First-principles data

Formula & Space group & Case & Theory & Energy relative to the unstrained cell [meV/atom] & Mean in-plane stress, positive in tension [GPa] \\
\hline
Ga2AlP3 & I-4m2, no. 119 & under biaxial strain of +1% in the (001) plane & GFN1-xTB (tight binding) & 1.392 & 1.012 \\